Calculated properties

Q: What does MACE-MPA-0 (machine-learned potential) give for Mn2O3 (space group Ia-3) (-0.75% uniaxial strain along [001])?
A: The strain energy per atom is 0.185 meV/atom and the uniaxial normal stress (compression negative) is -0.844 GPa.

Q: What does GFN1-xTB (tight binding) give for CoNi4Si10 (space group Immm) (+3% uniaxial strain along [001], other dimensions held)?
A: The strain energy per atom is -5.929 meV/atom and the uniaxial normal stress (compression negative) is -5.013 GPa.

Task: estimate the MACE-MPA-0 (machine-learned potential) result for Ni (+0.8% uniaxial strain along [001]).
Answer: strain energy per atom 0.340 meV/atom and uniaxial normal stress (compression negative) 1.262 GPa

Q: What does SevenNet-0 (machine-learned potential) give for MnFePd3Ni3 (space group P-4m2) (+1% uniaxial strain along [110], other dimensions held)?
A: The strain energy per atom is 0.854 meV/atom and the uniaxial normal stress (compression negative) is 2.070 GPa.

Q: What does DFT-PBE give for rock-salt MgSe (space group Fm$\bar{3}$m, No. 225) (+1.2% biaxial strain in the (111) plane)?
A: The strain energy per atom is 2.329 meV/atom and the average in-plane stress (tensile positive) is 1.472 GPa.

Task: estimate the DFT-PBE result for HfZrO4 (space group Cmmm) (+6.75% shear strain between [100] and [010]).
Answer: strain energy per atom 7.276 meV/atom and shear component of the stress tensor 2.672 GPa

Task: estimate the DFT-PBEsol result for MgCdW2O6 (space group Pmn21) (-3.6% biaxial strain in the (010) plane, other dimensions held) (remark: doubtful).
Answer: strain energy per atom 43.76 meV/atom

Task: estimate the PET-OMat-S (machine-learned potential) result for zinc-blende ZnS (+3% biaxial strain in the (001) plane, other dimensions held).
Answer: strain energy per atom 16.26 meV/atom and average in-plane stress (tensile positive) 4.023 GPa

Task: estimate the EAM (force field) result for CoPt$_{2}$Ni (space group Pmmm, No. 47) (-1.5% biaxial strain in the (001) plane).
Answer: strain energy per atom 4.947 meV/atom and average in-plane stress (tensile positive) -4.144 GPa

Q: What does DFT-PBE give for Ca2MgPbGe2 (space group P-4m2) (+2.4% biaxial strain in the (110) plane)?
A: The strain energy per atom is 7.892 meV/atom and the average in-plane stress (tensile positive) is 1.757 GPa.

Q: What does SevenNet-0+D3(BJ) (machine-learned potential) give for RbLuSe$_{2}$ (space group R$\bar{3}$m, No. 166) (+3% uniaxial strain along [0001])?
A: The strain energy per atom is 4.842 meV/atom and the uniaxial normal stress (compression negative) is 1.792 GPa.

Task: estimate the DFT-PBEsol result for Ba3Al2TiO8 (space group Cm) (-1% biaxial strain in the (001) plane).
Answer: strain energy per atom 1.528 meV/atom and average in-plane stress (tensile positive) -1.568 GPa

Q: What does MACE-MPA-0 (machine-learned potential) give for ordered CaMg$_{1.75}$Zn$_{0.25}$ (space group Amm2, No. 38) (+2% biaxial strain in the (001) plane, other dimensions held)?
A: The strain energy per atom is 4.821 meV/atom and the average in-plane stress (tensile positive) is 1.355 GPa.

Task: estimate the DFT-r2SCAN result for Ge3Si (space group P-4m2) (-3% biaxial strain in the (100) plane, other dimensions held).
Answer: strain energy per atom 26.52 meV/atom and average in-plane stress (tensile positive) -6.847 GPa

Q: What does DFT-PBEsol give for FePt$_{2}$Cu (space group Pmmm, No. 47) (+2% uniaxial strain along [010], other dimensions held) (remark: doubtful)?
A: The strain energy per atom is 4.858 meV/atom.

Q: What does WC give for Cd$_{2}$ZnS$_{2}$Se (space group I$\bar{4}$m2, No. 119) (-1% biaxial strain in the (001) plane)?
A: The strain energy per atom is 0.904 meV/atom and the average in-plane stress (tensile positive) is -0.585 GPa.

Task: estimate the DFT (LDA) result for ordered Ge$_{0.5}$Si$_{0.5}$C (space group P3m1, No. 156) (+1% biaxial strain in the (0001) plane).
Answer: strain energy per atom 3.730 meV/atom and average in-plane stress (tensile positive) 5.307 GPa

Q: What does DFT-PBE give for In$_{2}$GaPSb$_{2}$ (space group Imm2, No. 44) (+5.4% shear strain between [100] and [001])?
A: The strain energy per atom is 8.874 meV/atom and the shear component of the stress tensor is 1.718 GPa.

Q: What does DFT (LDA) give for SrTiO3 (space group R3m) (+0.75% biaxial strain in the (11-20) plane)?
A: The strain energy per atom is 1.261 meV/atom and the average in-plane stress (tensile positive) is 2.589 GPa.

Q: What does DFT-r2SCAN give for TaVO$_{5}$ (space group Pnma, No. 62) (-1.2% biaxial strain in the (001) plane)?
A: The strain energy per atom is 2.778 meV/atom and the average in-plane stress (tensile positive) is -2.093 GPa.

Task: estimate the GFN1-xTB (tight binding) result for ordered In$_{0.5}$Ga$_{0.5}$N (space group Cm, No. 8) (-1.5% uniaxial strain along [010]).
Answer: strain energy per atom 1.098 meV/atom and uniaxial normal stress (compression negative) -1.597 GPa

Q: What does GFN1-xTB (tight binding) give for ordered Ge$_{0.4}$Si$_{0.6}$C (space group P3m1, No. 156) (-1.5% biaxial strain in the (0001) plane)?
A: The strain energy per atom is 7.615 meV/atom and the average in-plane stress (tensile positive) is -7.118 GPa.

Q: What does PET-OMat-S (machine-learned potential) give for Ag$_{7}$Cd (space group Cmmm, No. 65) (-1% biaxial strain in the (010) plane)?
A: The strain energy per atom is 0.904 meV/atom and the average in-plane stress (tensile positive) is -0.807 GPa.

Q: What does CHGNet 0.3.0 (machine-learned potential) give for layered Li$_{2}$MnO$_{3}$ (+1.6% uniaxial strain along [010], other dimensions held)?
A: The strain energy per atom is 1.215 meV/atom and the uniaxial normal stress (compression negative) is 2.737 GPa.

Task: estimate the MACE-MPA-0 (machine-learned potential) result for TiRuO$_{4}$ (space group P$\bar{4}$2$_{1}$m, No. 113) (-1% biaxial strain in the (100) plane).
Answer: strain energy per atom 1.153 meV/atom and average in-plane stress (tensile positive) -1.698 GPa

Task: estimate the PET-OMat-S (machine-learned potential) result for PbSnSSe (space group P4/mmm, No. 123) (+2% uniaxial strain along [110]).
Answer: strain energy per atom 3.561 meV/atom and uniaxial normal stress (compression negative) 2.014 GPa

Task: estimate the DFT-PBEsol result for a sheet of CdI2 (+1% biaxial strain in its plane).
Answer: strain energy per atom 1.005 meV/atom and avg. in-plane σ$_{2D}$ (tension > 0) 0.352 N/m

Q: What does DFT-PBEsol give for In2Ga2P3Sb (space group Amm2) (+2% biaxial strain in the (010) plane)?
A: The strain energy per atom is 7.508 meV/atom and the average in-plane stress (tensile positive) is 2.450 GPa.

Task: estimate the PET-OMat-S (machine-learned potential) result for TiMoRe$_{2}$ (space group Fm$\bar{3}$m, No. 225) (-3% biaxial strain in the (110) plane, other dimensions held).
Answer: strain energy per atom 58.29 meV/atom and average in-plane stress (tensile positive) -22.11 GPa

Q: What does PBE+D3(BJ) give for WS$_{2}$ (space group P6$_{3}$/mmc, No. 194) (+1% biaxial strain in the (0001) plane, other dimensions held)?
A: The strain energy per atom is 3.086 meV/atom and the average in-plane stress (tensile positive) is 2.945 GPa.

Q: What does PET-OMat-S (machine-learned potential) give for ordered Mg$_{0.875}$Zn$_{0.125}$O (space group P2/m, No. 10) (+3.6% shear strain between [100] and [010])?
A: The strain energy per atom is 4.471 meV/atom and the shear component of the stress tensor is 4.132 GPa.

Q: What does rev-vdW-DF2 give for Ge$_{4}$S$_{2}$SeTe (space group Pm, No. 6) (+2% biaxial strain in the (001) plane, other dimensions held)?
A: The strain energy per atom is 4.929 meV/atom and the average in-plane stress (tensile positive) is 1.604 GPa.